HSE06 predicts that a neutral molybdenum vacancy in Mo2C (Pnnm, orthorhombic) (supercell of 24 atoms, under molybdenum-rich conditions) (remark: doubtful: it includes the strain energy of another functional's geometry) has a defect formation enthalpy ΔH_f of 2.9 eV. SevenNet-0 (machine-learned potential) gives a neutral potassium antisite on the lead site in KPbP (P63mc, hexagonal) (24-atom supercell, referenced to the pure elements) a defect formation enthalpy ΔH_f of 0.3 eV. PBEsol gives a neutral Ni vacancy (site 2 of 3) in TaNi7 (P-6m2) (24-atom cell, Ta-rich) a defect formation enthalpy ΔH_f of 1.5 eV. r2SCAN gives a neutral Mo-on-Ta antisite in TaNbMoRh (F-43m) (32-atom cell, from the pure elements) a defect formation enthalpy ΔH_f of 1.0 eV. r2SCAN predicts that a neutral fluorine vacancy (site 3 of 3) in TiGaF5 (C2/c, monoclinic) (28-atom supercell, referenced to the pure elements) (remark: doubtful: it includes the strain energy of another functional's geometry) has a defect formation enthalpy ΔH_f of 4.1 eV. rev-vdW-DF2 gives a neutral zirconium vacancy in Zr4IrGa (I422, tetragonal) (24-atom supercell, referenced to the pure elements) (remark: doubtful: it includes the strain energy of another functional's geometry) a defect formation enthalpy ΔH_f of 3.1 eV. r2SCAN gives a neutral platinum vacancy (site 3 of 5) in TiPt12In3 (P4/mmm, tetragonal) (32-atom supercell, referenced to the pure elements) a defect formation enthalpy ΔH_f of 1.3 eV. GAM gives a neutral tungsten vacancy (site 3 of 3) in NbW3S5Se3 (P3m1, trigonal) (36-atom supercell, referenced to the pure elements) (remark: doubtful: it includes the strain energy of another functional's geometry) a defect formation enthalpy ΔH_f of 4.2 eV. BEEF-vdW gives a neutral zinc antisite on the vanadium site in VCuZn6 (P4/mmm, tetragonal) (32-atom supercell, referenced to the pure elements) (remark: doubtful: it includes the strain energy of another functional's geometry) a defect formation enthalpy ΔH_f of 0.5 eV. r2SCAN predicts that a neutral Se vacancy in a sheet of Zr2TiSe6 (36-atom cell, from the pure elements) has a defect formation enthalpy ΔH_f of 2.4 eV. r2SCAN predicts that a neutral arsenic vacancy in La2AsTe (R-3m, rhombohedral) (28-atom supercell, referenced to the pure elements) has a defect formation enthalpy ΔH_f of 4.6 eV. MACE-MPA-0 (machine-learned potential) predicts that a neutral scandium vacancy (site 1 of 3) in Sc5Sb4Bi (Immm, orthorhombic) (30-atom supercell, referenced to the pure elements) has a defect formation enthalpy ΔH_f of 3.0 eV. r2SCAN gives a neutral niobium vacancy (site 3 of 3) in Nb3WV2C6 (Pm, monoclinic) (24-atom supercell, referenced to the pure elements) a defect formation enthalpy ΔH_f of 4.1 eV. HSE06 gives neutral interstitial hydrogen in NbCuAl (I4mm, tetragonal) (27-atom supercell, referenced to the pure elements) (remark: doubtful: it includes the strain energy of another functional's geometry) a defect formation enthalpy ΔH_f of 0.0 eV. r2SCAN+rVV10 gives a neutral titanium vacancy in Ti2RuRh (Fm-3m, cubic) (32-atom supercell, referenced to the pure elements) a defect formation enthalpy ΔH_f of 2.1 eV. PET-MAD-S 1.6 (machine-learned potential) gives a neutral Ge vacancy in BaInAuGe2 (I4mm) (25-atom cell, from the pure elements) a defect formation enthalpy ΔH_f of 0.5 eV. vdW-DF-cx gives a neutral sulfur vacancy (site 3 of 7) in W3VS7Se (Pm, monoclinic) (24-atom supercell, referenced to the pure elements) (remark: doubtful: it includes the strain energy of another functional's geometry) a defect formation enthalpy ΔH_f of 3.8 eV. r2SCAN+rVV10 predicts that a neutral gold antisite on the nickel site in Ni4AuS8 (F-43m, cubic) (26-atom supercell, referenced to the pure elements) has a defect formation enthalpy ΔH_f of 2.0 eV. N12 gives a neutral silicon antisite on the carbon site in GeSiCSn (I212121, orthorhombic) (32-atom supercell, referenced to the pure elements) a defect formation enthalpy ΔH_f of -0.1 eV. LDA predicts that a neutral cadmium vacancy (site 1 of 2) in ordered Cd0.4Zn0.6S (Cm, monoclinic) (30-atom supercell, referenced to the pure elements) (remark: doubtful: it includes the strain energy of another functional's geometry) has a defect formation enthalpy ΔH_f of 4.0 eV. LDA gives a neutral iodine self-interstitial in InPb2I5 (Fmmm, orthorhombic) (32-atom supercell, referenced to the pure elements) (remark: doubtful: it includes the strain energy of another functional's geometry) a defect formation enthalpy ΔH_f of 0.1 eV. r2SCAN+rVV10 predicts that a neutral oxygen self-interstitial in Ga2MnWO8 (Cmmm, orthorhombic) (24-atom supercell, referenced to the pure elements) (remark: doubtful: it includes the strain energy of another functional's geometry) has a defect formation enthalpy ΔH_f of 2.1 eV. vdW-DF-C09 gives a neutral hafnium vacancy (5-fold site) in HfSnS3Te (Cm, monoclinic) (24-atom supercell, referenced to the pure elements) (remark: doubtful: it includes the strain energy of another functional's geometry) a defect formation enthalpy ΔH_f of 6.1 eV. HSE06 predicts that a neutral palladium antisite on the indium site (next to 12 Pd) in Pd7In3 (C2/m, monoclinic) (supercell of 30 atoms, under palladium-rich conditions) (remark: doubtful: it includes the strain energy of another functional's geometry) has a defect formation enthalpy ΔH_f of -0.2 eV.